| Crystal | Space group | Case | Functional | Remark | Result |
|---|---|---|---|---|---|
| undercoordinated Si atom (two bonds to O, one to Si, one dangling) near the boundary between SiO2 and the (110) surface of Si0.75Ge0.25 strained to a Si substrate | - | 1.4 Å into the amorphous SiO2 from interface 1, total charge 0, reaction: Si-H + HF → Si-F + H2 | DFT-HSE06 | one path at one site in one model; the products have a lower arrangement; not checked against measurements | reverse barrier 2.06 eV; reaction energy (final less initial state) -0.51 eV |
| HfSiO4 | I41/amd | H_i-V_Hf complex, charge 0, spin 1/2, about C1 symmetry, nucleus: Hf with 8 O at 1.99 to 2.40 Å, 2.4 Å from the atom with the most spin | DD-PBE0 on HSE06 geometries | this charge is never the stable one | net spin on the atom (in its Voronoi cell) -0.007 electrons |
| otherwise H-terminated Si(001)-(2×1) | - | reaction Cl* + H* → HCl(g) (recombinative desorption) at the two atoms of one dimer (Si-Cl and Sn-H), 2.36 nm² surface cell | r²SCAN+rVV10 | - | zero-point correction to the activation barrier -0.05 eV; zero-point correction to the reaction energy (to the separated products) -0.05 eV |
| seventh transition state in the aqueous cleavage of the Si-N bond of Si(NH2)3-NHSiH3 (a cluster model of silicon nitride) by water (helped by H2SO4) | - | 3 further explicit waters, etchant at 1 mol/L, its parts already together, associative path; at this point: Si-N breaks | B3LYP-D4/C-PCM | - | Si-N distance (bond to the leaving group) 2.814 Å; magnitude of the imaginary frequency 84 cm-1 |
| amorphous In-Ga-O with In:Ga = 1:2 | - | O atom (bonded to 2 In and 2 Ga; 2.76 Å from the defect) at interstitial H (charge -1; as H on metal; nearest metals In at 1.8 Å, Ga at 1.9 Å, Ga at 3.2 Å, In at 3.3 Å and Ga at 3.7 Å) | DFT-r2SCAN | such values missed their lab check; a learned potential made the glass; usually not the lowest form at this charge | quadrupole coupling C_Q of ¹⁷O -2.09 MHz; field-gradient asymmetry η 0.31 |
| reduced-density amorphous InGaZnO4 (ρ = 5.24 g cm⁻³) | - | O atom (bonded to 2 In, 1 Ga and 1 Zn; 3.89 Å from the defect) at interstitial H (charge -1; as H on metal; nearest metals Ga at 1.6 Å, In at 2.0 Å, Ga at 2.9 Å, Ga at 3.1 Å and Ga at 3.1 Å) | HSE06 on r²SCAN geometries | such values missed their lab check; a learned potential made the glass; usually not the lowest form at this charge | quadrupole coupling C_Q of ¹⁷O -1.67 MHz |
| fcc Ir(111) / one sheet of 2H-TaS2 / fcc Ir(111) junction | - | listed from the bottom up, matched at 13:9:13 surface cells, strained by up to 1%, each crystal's close-packed rows turned from the last one's by 14° then 14°, the two leads twinned, taking the sheet's zigzag rows | vdW-DF-cx | the same calculation in r2SCAN missed its lab check; an idealized interface | work of adhesion (between the 2H-TaS2 and the upper Ir) 1.69 J/m² |
| an isolated pair of neutral O and Re atoms | - | lowest electronic state found, relative to the separate atoms | scalar-relativistic MP2 | not checked against measurements; lacks spin-orbit coupling, which matters here | interaction energy (0.8 Å apart) 143.7 eV; interaction energy (0.9 Å apart) 79.71 eV; interaction energy (1 Å apart) 43.53 eV; interaction energy (1.1 Å apart) 21.86 eV; interaction energy (1.2 Å apart) 8.794 eV; interaction energy (1.3 Å apart) 1.149 eV |
| the aqueous cleavage of the Y-O bond of Y(OH)2(H2O)-OY(OH)2(H2O) (a cluster model of Y2O3) by H2O2 (keeping its O-O bond) | - | 3 further explicit waters, etchant at 1 mol/L, an alternative to the lowest path found, a path on which the metal first binds the new group | PBE0-D3(BJ)/SMD//B3LYP-D4 | this method missed its lab check; the metal has fewer neighbors than in many solids, so may react far more easily than its film; the metal may hold too few waters; ωB97M-V's barriers on metals are below measured ones; forms with a further bridge, which can be much lower, were left out | Gibbs energy barrier at 25 °C (largest rise from the reactants or any minimum reached first) 47.2 kJ/mol |
| first transition state in the aqueous cleavage of the Si-Cl bond of SiCl3-Cl by HF2⁻ | - | 3 further explicit waters, etchant at 1 mol/L, associative path; at this point: Si-F forms | ωB97M-V/SMD//B3LYP-D4 | - | Si-Cl Wiberg bond order (bond to the leaving group) 0.80; intrinsic atomic orbital charge on the central Si 1.19 e; intrinsic atomic orbital charge on the leaving Cl -0.38 e; Si-F Wiberg bond order (forming bond) 0.14 |
| diamond cubic Si | - | Zn_Si-Zn_Si complex, charge -1, spin 1/2, about C2h symmetry, nucleus: Si with 4 Si at 2.36 Å, 3.84 Å from the atom with the most spin, mean of 4 alike | PBEsol on HSE06 geometries | probably depends on the cell's size | net spin on the atom (in its Voronoi cell) 0.010 electrons |
| polar o-ZrO2 with 18.8% of the cations replaced by Gd and 4.69% of the O sites left vacant as compensation | - | mechanically free, single Zr26Gd6O61 SQS, monodomain, long axis as 1, polarization as 3, sign of P taken from the fluorite reference | DFT (LDA) | not checked against measurements; the polar phase is strongly distorted; a more distorted form of the stress-free polar phase is lower; linear only in small strains; functionals disagree widely | piezoelectric constant d33 -2.4 pm/V; piezoelectric constant d33,f of a clamped film (along c) 0.06 pm/V |
| In3AlAs4 | P-43m | point defect Sb_Al, alloy with ordered site occupancies | G0W0@r²SCAN + r²SCAN+rVV10 relaxation energies | spin-orbit coupling matters here, and is left out; not converged with the cell's size; not checked against measurements | transition level above valence band (+2/+1) 0.72 eV; transition level above valence band (+1/0) 1.02 eV |
| bare alpha-Al2O3 (0001) | - | C atom (bonded to 3 H and N; one of 4 alike) of intact adsorbed Zr(NEtMe)4, at a coverage of 0.73/nm² | r²SCAN ΔSCF on r²SCAN+rVV10 geometries | not checked against measurements | core-level C 1s binding-energy shift (relative to C bonded to 3 H and N in gaseous Zr(NEtMe)4) -0.23 eV; initial-state part of the C 1s shift (relative to C bonded to 3 H and N in gaseous Zr(NEtMe)4) 0.63 eV; final-state (screening) part of the C 1s shift (relative to C bonded to 3 H and N in gaseous Zr(NEtMe)4) -0.86 eV |
| asymmetric 48° (-1 1 0 2)/(-1 1 0 0) grain boundary in hcp Ru | - | - | DFT-r2SCAN | - | excess volume per area 0.17 Å; shortest Ru-Ru distance 2.44 Å |
| OH-terminated amorphous TiO2 (4.1 OH nm⁻²) | - | reaction O-H* + Ru(EtCp)(dmpd) → O-Ru(EtCp)* + Hdmpd (Ru(EtCp)(dmpd) = (2,4-dimethylpentadienyl)(ethylcyclopentadienyl)ruthenium), 1.46 nm² periodic slab, gas held at 10 Pa | transition-state theory on r²SCAN+rVV10 | not checked against measurements; one patch of a glass that a learned potential made | Arrhenius activation energy of desorption of the gaseous product (250 °C) 1.80 eV; log10 of the prefactor of desorption of the gaseous product in s⁻¹ (250 °C) 20.3; log10 of the rate constant of desorption of the gaseous product in s⁻¹ (250 °C) 2.9 |
| hydrogen interstitial defect in amorphous In-Ga-Zn oxide of metal composition In:Ga:Zn = 1:2:1 | - | mean over samples, Fermi level at the conduction band minimum, against ½H2 | HISS | a learned potential made the glass; not checked against measurements | formation energy at the most stable site (charge +1) -0.54 eV; formation energy at the most stable site (charge -1, counting only the hydride at -1) 0.02 eV |
| the aqueous cleavage of the Si-O bond of Si(OSiH3)2(OH)-OSiH3 (a cluster model of SiO2) by water (helped by NH4⁺) | - | 3 further explicit waters, etchant at 1 mol/L, associative path | ωB97M-V/C-PCM//B3LYP-D4 | this method missed its lab check; the change with temperature is unreliable | log10 of the Eyring rate per bond in s⁻¹ (80 °C, 1 mol/L of etchant) -4.0 |
| C49 TiSi2 | Cmcm | r2SCAN structure, axes a < c < b | LAK + Boltzmann transport with a constant mean free path | not checked against measurements | transverse orbital magnetoresistance Δρ/ρ (averaged over three axes, with field times mean free path at 100 T nm) 2.3 %; transverse orbital magnetoresistance Δρ/ρ (averaged over three axes, with field times mean free path at 1000 T nm) 59 %; longitudinal orbital magnetoresistance Δρ/ρ (averaged over three axes, with field times mean free path at 100 T nm) 1.5 %; longitudinal orbital magnetoresistance Δρ/ρ (averaged over three axes, with field times mean free path at 1000 T nm) 33 % |
| a bilayer of WSSe (S-W-Se from the bottom) midway between AbA BaB and AbA CbC stacking | - | sites lettered from the bottom, anions in capitals | optB86b-vdW | not checked against measurements; sensitive to the choice of valence shells | energy relative to AbA BaB stacking 22.90 meV per unit cell; interlayer spacing between the facing atomic planes 3.270 Å |
| GeSi3 | P-4m2 | point defect Zr_Ge, alloy with ordered site occupancies | DFT-HSE06 | - | distance from the Zr atom to its nearest neighbour, Si (charge 0) 2.53 Å; displacement of the Zr atom from the lattice site (charge 0) 0.92 Å |
| amorphous Ga-Zn oxide (Ga:Zn = 5:1) | - | Ga atom (with a share of the trapped electrons; neighbours O at 1.89, 1.91 and 1.95 Å; nearest metal Ga at 2.48 Å; 3.94 Å from the defect) at interstitial H (charge -1; as a hydroxyl; nearest metals Ga at 2.3 Å, Zn at 2.4 Å, Ga at 2.5 Å, Ga at 2.6 Å and Ga at 2.7 Å) | DFT-r2SCAN | not checked against measurements; a learned potential made the glass; metals trap two of the electrons, and in HSE06 such forms are almost never as stable as charge +1; includes a lasting rearrangement of the glass; without the cell's charged background, about 0.2 eV higher per unit of positive charge; with the core hole its sign may differ | initial-state Ga 1s binding-energy shift (relative to its element's mean in the defect-free film) -0.01 eV; initial-state Ga 1s binding-energy shift (relative to the same atom without the defect) -0.04 eV |
| 4H-SiC(0001), with one H on each top Si atom | - | reaction Si-H* + Hf(NMe2)4 → Si-Hf(NMe2)3* + HNMe2 (ligand exchange on a hydrogen-ended surface), 0.98 nm² surface cell | r²SCAN+rVV10 | not checked against measurements; on the hexagonally stacked one of this polytype's two terraces | adsorption energy before reaction (negative if bound) -0.59 eV; reaction energy (from the separated reactants to the separated products) 0.38 eV |
| the aqueous cleavage of the Si-Si bond of SiH2(OH)-SiH2PH2 (a cluster model of phosphorus-doped silicon) by HF2⁻ | - | 3 further explicit waters, etchant at 1 mol/L, associative path | DLPNO-CCSD(T)/CBS//B3LYP-D4 plus ωB97M-V/SMD solvation | this method missed its lab check | Gibbs energy barrier at 25 °C (largest rise from the reactants or any minimum reached first) 76.0 kJ/mol; log10 of the Eyring rate per bond in s⁻¹ (25 °C, 1 mol/L of etchant) -0.5 |